First-principles data

Task: estimate the HSE06 (partly with r2SCAN force constants) + T-matrix and Boltzmann transport result for a lead atom occupying a zinc lattice site in ZnO (zinc oxide) (neutral, 1e20 defects/cm³) (remark: the same calculation in r2SCAN missed its lab check; the longest shear waves are probably too slow).
Answer: mean phonon-defect scattering rate (0.5 THz) 0.20 ns⁻¹ and mean phonon-defect scattering rate (1 THz) 11 ns⁻¹